{"formula": "SrCu₂GeSb", "sg": "P4/nmm, tetragonal", "case": "wavelength: 532, thickness: 10", "xc": "PBEsol, from the optical spectrum", "ω_p,intra [eV]": 4.46}
{"formula": "BiPdSe", "sg": "P2₁3, cubic", "xc": "r2SCAN, from the optical spectrum", "ω_p,intra [eV]": 2.85}
{"formula": "LiMgIrSn", "sg": "F-43m", "xc": "r2SCAN, from the optical spectrum", "ω_p,intra [eV]": 6.66}
{"formula": "Ta₄WTe₂", "sg": "I4/mmm, tetragonal", "xc": "r2SCAN+rVV10, from the optical spectrum", "ω_p,intra [eV]": 2.91}
{"formula": "Sr₂Mg₃Al", "sg": "R-3m, rhombohedral", "xc": "r2SCAN, from the optical spectrum", "ω_p,intra [eV]": 4.33}
{"formula": "Hf₃Re", "sg": "Immm, orthorhombic", "case": "wavelength: 800, thickness: 10", "xc": "PBEsol, from the optical spectrum", "ω_p,intra [eV]": 4.49}
{"formula": "CaMg₂Pd", "sg": "Cmcm, orthorhombic", "xc": "r2SCAN, from the optical spectrum", "ω_p,intra [eV]": 5.38}
{"formula": "LiSb2Te", "sg": "P4/mmm", "xc": "r2SCAN+rVV10, from the optical spectrum", "ω_p,intra [eV]": 9.58}